Computed values

r2SCAN predicts that La₂Ru₂CPb₂ (C2/m) has a shortest bond length from C to its first coordination sphere of 1.856 Å and a maximum distance from C to its first-shell neighbors of 1.856 Å.